Computed values

We ran r2SCAN meta-GGA on Ta8Re (I4/mmm) and found that its density is 17.10 g/cm^3, its mean distance to the closest neighbouring atom is 2.805 Å, its unit-cell edge length a is 9.876 Å, its unit cell dimension c is 3.254 Å and its ⟨d⟩ from the Re site to its 8 NNs is 2.790 Å.